DFT results

With r²SCAN+rVV10 with HSE06 band edges, we obtain for chalcopyrite MgGeP2(110) deposited on cubic Si(111) a valence-band edge of MgGeP2 above that of Si of -0.89 eV and a conduction-band edge of MgGeP2 above that of Si of 0.08 eV.
With r²SCAN+rVV10 with HSE06 band edges, we obtain for Fm-3m CoO(100) on I-42m Cu2CdGeTe4(001) a valence-band edge of CoO above that of Cu2CdGeTe4 of -1.01 eV and a conduction-band edge of CoO above that of Cu2CdGeTe4 of 2.08 eV.
With r²SCAN+rVV10 with HSE06 band edges, we obtain for chalcopyrite MgGeAs2(001) deposited on tetragonal AgAlS2(101) a valence-band edge of MgGeAs2 above that of AgAlS2 of 1.48 eV and a conduction-band edge of MgGeAs2 above that of AgAlS2 of -0.20 eV.
With r²SCAN+rVV10 with HSE06 band edges, we obtain for tetragonal Ba2SnO4(001) deposited on tetragonal SnO(001) a valence-band edge of Ba2SnO4 above that of SnO of -1.13 eV and a conduction-band edge of Ba2SnO4 above that of SnO of 3.05 eV.
Calculations on tetragonal ZnSnP2(100) deposited on cubic AlP(100), coincidence cell 2 with r²SCAN+rVV10 with HSE06 band edges (remark: not checked against measurements) yield a valence-band edge of ZnSnP2 above that of AlP of 0.74 eV and a conduction-band edge of ZnSnP2 above that of AlP of 0.19 eV.
With r²SCAN+rVV10 with HSE06 band edges, we obtain for tetragonal ZnF2(100) deposited on tetragonal TeO2(101) a valence-band edge of ZnF2 above that of TeO2 of -2.60 eV and a conduction-band edge of ZnF2 above that of TeO2 of -0.57 eV.
Calculations on ilmenite-type CaSnO3(10-14) deposited on cubic SiGe(110) with r²SCAN+rVV10 with HSE06 band edges yield a valence-band edge of CaSnO3 above that of SiGe of -3.68 eV and a conduction-band edge of CaSnO3 above that of SiGe of 0.11 eV.
Calculations on tetragonal AlGaAs2(100) [zincblende (110)] deposited on tetragonal Si3Ge(112) [diamond structure (110)], coincidence cell 2 with r²SCAN+rVV10 with dielectric-dependent hybrid r²SCAN band edges (remark: not checked against measurements) yield a valence-band edge of AlGaAs2 above that of Si3Ge of -0.59 eV and a conduction-band edge of AlGaAs2 above that of Si3Ge of 0.47 eV.
Calculations on tetragonal AlInP2(112) [zincblende (110)] deposited on tetragonal InGaP2(112) [zincblende (110)], coincidence cell 2 with r²SCAN+rVV10 (remark: not checked against measurements) yield a valence-band edge of AlInP2 above that of InGaP2 of -0.24 eV and a conduction-band edge of AlInP2 above that of InGaP2 of 0.18 eV.
Calculations on cubic LiCl(100) deposited on monoclinic HfSe3(001) with r²SCAN+rVV10 with HSE06 band edges yield a valence-band edge of LiCl above that of HfSe3 of -2.01 eV and a conduction-band edge of LiCl above that of HfSe3 of 5.05 eV.
Calculations on F-43m CdS(110) on F-43m AlAs(110) with r²SCAN+rVV10 with dielectric-dependent hybrid r²SCAN band edges yield a valence-band edge of CdS above that of AlAs of -1.22 eV.
Calculations on trigonal CaCd2Sb2(0001) deposited on cubic Cs2TeBr6(111) with r²SCAN+rVV10 with HSE06 band edges yield a valence-band edge of CaCd2Sb2 above that of Cs2TeBr6 of 2.44 eV and a conduction-band edge of CaCd2Sb2 above that of Cs2TeBr6 of 0.58 eV.